r²SCAN gives an O atom (bonded to 3 Ga at 1.81 to 1.93 Å) in amorphous In-Ga oxide (In:Ga = 1:5) (defect-free, quenched sample 5) (remark: such values missed their lab check; a learned potential made the glass) a ¹⁷O quadrupole coupling C_Q (eQV_zz/h) of 3.94 MHz and an electric field gradient asymmetry parameter of 0.62. HSE06 on r2SCAN geometries predicts that an O atom (bonded to 2 Ga and 2 Zn at 1.86 to 2.21 Å) in a-GaZnO (Ga:Zn = 1:1) (defect-free, quenched sample 3) (remark: such values missed their lab check; a learned potential made the glass; the sign means little, as η is near 1) has a ¹⁷O quadrupole coupling C_Q (eQV_zz/h) of -2.37 MHz. LAK on r2SCAN geometries predicts that an O atom (bonded to 2 Ga and 1 Zn; 3.47 Å from the defect) at an O vacancy holding one H (charge +1; as H on metal; the missing O was bonded to 2 Ga and 2 Zn; nearest metals Zn at 1.9 Å, Ga at 1.9 Å, Zn at 2.4 Å, Ga at 2.4 Å and Zn at 3.4 Å) in a-GaZnO (Ga:Zn = 2:1) (remark: such values missed their lab check; a learned potential made the glass) has a ¹⁷O quadrupole coupling C_Q (eQV_zz/h) of 4.68 MHz. HSE06 on r2SCAN geometries predicts that an O atom (bonded to 3 In and 1 Zn at 2.02 to 2.38 Å) in a-In–Ga–Zn–O with cation ratio In:Ga:Zn = 3:2:1 (defect-free, quenched sample 7) (remark: such values missed their lab check; a learned potential made the glass) has a ¹⁷O quadrupole coupling C_Q (eQV_zz/h) of 3.96 MHz. HSE06 on r2SCAN geometries gives an O atom (bonded to 3 In and 1 Ga; 2.67 Å from the defect) at an O vacancy (charge 0; the missing O was bonded to 1 In and 2 Ga; nearest metals Ga at 1.5 Å, In at 1.5 Å, Ga at 2.5 Å, Ga at 3.3 Å and In at 3.4 Å) in amorphous In-Ga oxide (In:Ga = 1:2) (remark: such values missed their lab check; a learned potential made the glass) a ¹⁷O quadrupole coupling C_Q (eQV_zz/h) of -3.21 MHz. HSE06 on r2SCAN geometries gives an O atom (bonded to 2 In, 1 Ga and 1 Zn; 3.93 Å from the defect) at interstitial H (charge +1; as a hydroxyl; nearest metals Zn at 2.4 Å, Zn at 2.4 Å, In at 2.5 Å, In at 2.6 Å and In at 2.7 Å) in amorphous In-Ga-Zn oxide (In:Ga:Zn = 2:1:3) (remark: such values missed their lab check; a learned potential made the glass) a ¹⁷O quadrupole coupling C_Q (eQV_zz/h) of -2.49 MHz. HSE06 on r2SCAN geometries gives an O atom (bonded to 3 In and 1 Ga at 2.10 to 2.36 Å) in amorphous In-Ga oxide (In:Ga = 2:1) (defect-free, quenched sample 4) (remark: such values missed their lab check; a learned potential made the glass) a ¹⁷O quadrupole coupling C_Q (eQV_zz/h) of 3.07 MHz. HSE06 on r2SCAN geometries gives an O atom (bonded to 2 In and 2 Zn at 2.00 to 2.22 Å) in a-InZnO (In:Zn = 2:1) (defect-free, quenched sample 4) (remark: such values missed their lab check; a learned potential made the glass) a ¹⁷O quadrupole coupling C_Q (eQV_zz/h) of 2.01 MHz. r²SCAN gives an O atom (bonded to 3 Ga; 2.61 Å from the defect) at an O vacancy (charge 0; the missing O was bonded to 3 Ga; nearest metals Ga at 1.6 Å, Ga at 1.6 Å, Ga at 2.7 Å, Ga at 3.1 Å and Ga at 3.6 Å) in amorphous Ga2O3 (a-Ga2O3) (remark: such values missed their lab check; a learned potential made the glass) a ¹⁷O quadrupole coupling C_Q (eQV_zz/h) of 5.18 MHz and an electric field gradient asymmetry parameter of 0.39. r²SCAN gives an O atom (bonded to 3 In and 1 Ga; 3.22 Å from the defect) at an O vacancy (charge +2; the missing O was bonded to 3 In and 1 Ga; nearest metals In at 2.1 Å, Ga at 2.2 Å, In at 2.3 Å, In at 2.6 Å and Ga at 3.4 Å) in a-InGaO (In:Ga = 1:1) (remark: such values missed their lab check; a learned potential made the glass) a ¹⁷O quadrupole coupling C_Q (eQV_zz/h) of 4.12 MHz and an electric field gradient asymmetry parameter of 0.35. HSE06 on r2SCAN geometries gives an O atom (bonded to 1 In, 1 Ga and 1 Zn; to 2 In, 1 Ga and 1 Zn without the defect; 3.19 Å from the defect) at an O vacancy (charge +2; the missing O was bonded to 2 In and 2 Ga; nearest metals Ga at 2.4 Å, In at 2.5 Å, Ga at 2.6 Å, In at 2.9 Å and In at 3.6 Å) in amorphous In-Ga-Zn oxide (In:Ga:Zn = 2:3:1) (remark: such values missed their lab check; a learned potential made the glass) a ¹⁷O quadrupole coupling C_Q (eQV_zz/h) of 4.14 MHz. HSE06 on r2SCAN geometries gives an O atom (bonded to 3 Ga; 3.05 Å from the defect) at an O vacancy (charge +2; the missing O was bonded to 3 Ga; nearest metals Ga at 1.6 Å, Ga at 2.3 Å, Ga at 3.0 Å, Ga at 3.2 Å and Ga at 3.3 Å) in a-In–Ga–Zn–O with cation ratio In:Ga:Zn = 1:4:1 (remark: such values missed their lab check; a learned potential made the glass; includes a lasting rearrangement of the glass) a ¹⁷O quadrupole coupling C_Q (eQV_zz/h) of 5.65 MHz. HSE06 on r2SCAN geometries predicts that an O atom (bonded to 1 Ga and 2 Zn at 1.82 to 1.96 Å) (the higher in coupling of 2 such) in a-GaZnO (Ga:Zn = 1:5) (defect-free, quenched sample 7) (remark: such values missed their lab check; a learned potential made the glass) has a ¹⁷O quadrupole coupling C_Q (eQV_zz/h) of 5.42 MHz. r²SCAN gives an O atom (bonded to 3 Ga; 2.64 Å from the defect) at interstitial H (charge +1; as a hydroxyl; nearest metals Zn at 2.3 Å, Ga at 2.3 Å, Zn at 2.8 Å, Ga at 2.9 Å and Ga at 3.0 Å) in a-In–Ga–Zn–O with cation ratio In:Ga:Zn = 1:3:2 (remark: such values missed their lab check; a learned potential made the glass; includes a lasting rearrangement of the glass) a ¹⁷O quadrupole coupling C_Q (eQV_zz/h) of 3.68 MHz and an electric field gradient asymmetry parameter of 0.73. r²SCAN gives an O atom (bonded to 2 Ga and 1 Zn; 3.47 Å from the defect) at an O vacancy with one H 2.2 Å away (charge -1; as H on metal; the missing O was bonded to 2 In and 1 Ga; the metals nearest to the vacant site are In at 1.4 Å, In at 1.9 Å, Ga at 2.9 Å, Zn at 3.0 Å and Ga at 3.1 Å) in low-density amorphous InGaZnO4 (5.53 g/cm³) (remark: such values missed their lab check; a learned potential made the glass; it may ionize in a larger cell; metals trap two of the electrons, and in HSE06 such forms are almost never as stable as charge +1) a ¹⁷O quadrupole coupling C_Q (eQV_zz/h) of -5.01 MHz and an electric field gradient asymmetry parameter of 0.74. r²SCAN predicts that an O atom (bonded to 3 Ga; 2.94 Å from the defect) at interstitial H (charge -1; as a hydroxyl; nearest metals Ga at 2.4 Å, Ga at 2.5 Å, Ga at 2.6 Å, Ga at 3.1 Å and Ga at 3.2 Å) in a-GaZnO (Ga:Zn = 5:1) (remark: such values missed their lab check; a learned potential made the glass; metals trap two of the electrons; includes a lasting rearrangement of the glass) has a ¹⁷O quadrupole coupling C_Q (eQV_zz/h) of 4.77 MHz and an electric field gradient asymmetry parameter of 0.37.